According to r²SCAN+rVV10, HfIr₃ (111) on a TaTe₂ (201̄) substrate has a work of separation of 1.73 J/m^2, a shortest interatomic distance across the interface of 2.63 Å and a Φ(HfIr₃) − Φ(TaTe₂) of -0.04 eV.

According to r²SCAN+rVV10, Re (0001) on a Hf₂S (0001) substrate has a work of separation of 4.95 J/m^2, a shortest interatomic distance across the interface of 2.58 Å and a Φ(Re) − Φ(Hf₂S) of 0.47 eV.